Mg4NiO4(OH)2 (space group P-3m1) by r²SCAN+U+rVV10 (remark: the magnetic order is undecided) → maximum magnetic moment on an individual atom 1.70 Bohr magnetons, μ0M 0.21 T, E(lowest non-FM order) − E(FM) 0.0 meV per magnetic atom
cubic Ni1 O6 Po1 Sr2 (space group Fm-3m, #225) by HSE06 → maximum magnetic moment on an individual atom 1.70 Bohr magnetons, μ0M 0.18 T